{"formula": "Ti2SnSe6", "sg": "C2/m, no. 12", "xc": "r²SCAN+rVV10", "theoretical direct band gap [eV]": 0.372}
{"formula": "SrIn", "sg": "R-3m, no. 166", "case": "starting model isostructural with CuPt", "xc": "RPA@r²SCAN", "energy difference ΔE with respect to the R-3m phase [meV per atom]": 110.1}
{"formula": "MgTe2O5", "sg": "C2/c, no. 15", "xc": "DFT-r2SCAN", "electron effective mass m* [m_e]": 0.62}
{"formula": "Hg6TeS3Se2", "case": "sheet, +0.8% biaxial strain in its plane", "xc": "DFT (LDA)", "remark": "doubtful", "electron affinity (EA) [eV]": 5.2}
{"formula": "Ni3Mg", "sg": "I4/mmm, no. 139", "xc": "DFT (LDA)", "density of electronic states g(E) within roughly 0.2 eV on either side of the Fermi level [states/eV per atom]": 1.322, "average Fermi velocity [10⁵ m/s]": 1.623, "near-EF spin polarization [%]": -48.90, "max. atomic spin moment ms [μ_B]": 0.361}
{"formula": "MoMnAs", "sg": "P-43m, no. 215", "case": "+1.5% [110] uniaxial strain", "xc": "PET-OMat-S (machine-learned potential)", "strain-induced change in total energy [meV per atom]": 1.662, "uniaxial tensile stress (negative in compression) [GPa]": 2.288}
{"formula": "Ta2Cu2C", "sg": "R-3m, no. 166", "xc": "r²SCAN+SOC", "formation energy [eV per atom]": -0.2}
{"formula": "titanyl fluoride", "sg": "P4/mmm, no. 123", "xc": "DFT-r2SCAN", "shear modulus (VRH average) [GPa]": 75.31, "Hill Young's modulus EH [GPa]": 192.6, "elastic stiffness c11 [GPa]": 318.5, "elastic stiffness c12 [GPa]": 22.28, "elastic stiffness c13 [GPa]": 31.41}
{"formula": "BaNiC2O6", "sg": "R-3m, no. 166", "xc": "HISS", "remark": "not the ground state", "net spin moment [μ_B/atom]": 0.2}
{"formula": "Ca4P2HBr", "sg": "R-3m, no. 166", "xc": "DFT-HSE06", "theoretical electronic band gap [eV]": 2.3}
{"formula": "Mg3S2Se", "sg": "Imm2, no. 44", "xc": "DFT-HSE06", "volume [A^3/atom]": 24}
{"formula": "Lu8Fe2InGa5", "sg": "I4/mmm, no. 139", "xc": "DFT-HSE06", "density of electronic states g(E) within roughly 0.4 eV on either side of the Fermi level [states/eV per atom]": 0.289}
{"formula": "VPdTe4", "sg": "Cm, no. 8", "xc": "BEEF-vdW", "remark": "doubtful: it includes the strain energy of another functional's geometry", "formation energy [eV per atom]": -0.2}
{"formula": "LiAlHf2O6", "sg": "Pmm2, no. 25", "case": "using the LiAlTi2O6 cell parameters", "xc": "DFT-r2SCAN", "hole effective mass (harmonic mean over directions) [m_e]": 2.698}
{"formula": "Sc2Pd6B", "sg": "Fm-3m, no. 225", "xc": "DFT-PBEsol", "volume [A^3/atom]": 15}
{"formula": "CoTi2Se4", "sg": "C2/m", "xc": "DFT-r2SCAN", "density of electronic states g(E) within roughly 0.2 eV on either side of the Fermi level [states/eV per atom]": 0.472, "near-EF spin polarization [%]": -63.86, "max. atomic spin moment ms [μ_B]": 1.930}